Calculations on the reaction SiHCl3(g) → SiCl3* + H* (dissociative adsorption; SiCl3 goes to the Ge rest atom and H to the Ge adatom) at an adatom and the nearest rest atom (bare Ge and bare Ge) on clean (111) surface of germanium in its 2×2 adatom reconstruction (periodic surface cell, 1.66 nm²) with r2SCAN+rVV10 yield a Si-Ge bond length of the newly formed bond in the product of 2.38 Å and a H-Ge bond length of the newly formed bond in the product of 1.60 Å.